Task: estimate the r²SCAN result for monoclinic Dy4Ca6As6S3 [C2/m].
Answer: compression modulus 55 GPa